{"formula": "GaCo15Ba16O48", "sg": "P-1, No. 2", "xc": "r²SCAN+U", "elastic shear modulus [GPa]": 30, "tensile modulus [GPa]": 81}
{"formula": "MgC2S2O6F6", "sg": "R-3, No. 148", "xc": "r²SCAN+rVV10", "elastic shear modulus [GPa]": 14, "tensile modulus [GPa]": 33}
{"formula": "Hg2Nb2O7", "sg": "Fd-3m", "xc": "r2SCAN", "formation enthalpy [eV/atom]": -2.00}
{"formula": "Zn7SrO8", "sg": "P3m1, No. 156", "xc": "HSE06", "bandgap calculated with spin–orbit coupling (SOC) [eV]": 2.68}
{"formula": "PtGeS", "sg": "Pca21, No. 29", "xc": "DD-RSH-CAM with spin-orbit coupling", "theoretical band gap [eV]": 1.17}
{"formula": "Ti3CN2", "sg": "Immm, No. 71", "case": "neutral vacant nitrogen site", "xc": "r2SCAN", "vacancy-induced change in total magnetic moment [μB]": 0.00}
{"formula": "La3Si4", "sg": "Immm", "xc": "r2SCAN", "⟨γ⟩_Wulff [J m⁻²]": 0.819, "percentage area of the main crystallographic form in the equilibrium habit [%]": 48, "flatness of the equilibrium crystal habit": 1.1, "elongation of the equilibrium morphology": 1.26, "sphericity of the Wulff shape": 0.90, "formation energy ΔEf for a 5 nm crystallite [eV/atom]": -0.618}
{"formula": "Ni7B3", "sg": "P63mc, No. 186", "xc": "revTPSS", "magnetization M [μB per atom]": 0.00}
{"formula": "SnCdLi2Se4", "sg": "I-42m, No. 121", "xc": "r²SCAN+rVV10", "magnetization M [μB per atom]": 0.00}
{"formula": "Co4HfMg", "sg": "F-43m, No. 216", "xc": "r2SCAN", "mean atomic volume [A^3/atom]": 13.3}
{"formula": "Pd5AuBi2", "sg": "Pmma", "xc": "RPBE", "RPBE-calculated carbon adsorption energy ΔE_C* [eV]": 2.50}
{"formula": "Pa2AuAl3", "sg": "P63/mmc", "xc": "r2SCAN", "theoretical band gap [eV]": 0.00}